Calculated properties

| compound | space group | method | remark | result |
|---|---|---|---|---|
| Y4Ni3Ir | Pmm2 | r2SCAN meta-GGA | - | states at the Fermi level 0.70 per eV per atom |
| K2Nd2IrO7 | R-3c | HSE06 hybrid DFT | 4f levels left out | computed band gap 2.03 eV |
| HfNiIr | Cmcm | r2SCAN meta-GGA | - | absorption of a small sphere in water (400 to 700 nm) 11 μm²/μm³; absorption of a small sphere in water (700 to 1350 nm) 4.2 μm²/μm³ |
| NiCoSe4 | C2/m | r2SCAN+rVV10 | - | width of hyperbolic range 0.00 eV; mean interband ε2 from 800 to 2500 nm 28 |
| GdZnAsO | P4/nmm | r2SCAN meta-GGA | - | gap slope with pressure -0.6 meV/GPa; computed gap slope with log volume 0.05 eV; computed least direct gap slope with log volume 0.05 eV; log moment slope with log volume 0.01; hydrostatic bulk modulus 79.2 GPa |
| NiHfF6 | Fm-3m | r2SCAN+U | - | energy above hull 19 meV/atom; density 4.58 g/cm³; formation energy with spin-orbit coupling -3.402 eV/atom |
| Sr3Zn2Ga9 | Immm | r2SCAN meta-GGA | - | states at the Fermi level 0.31 per eV per atom |
| C14N4Cl4F6 | P-1 | r2SCAN+rVV10 shifted to the HSE06 gap | - | onset of direct absorption at 1 per μm 2.92 eV; computed onset above band gap 0.19 eV; onset of direct absorption at 10 per μm 3.05 eV; direct absorption at 589 nm 0.00 per μm; efficiency of an ideal solar cell 0.5 μm thick by direct absorption 4.5 % |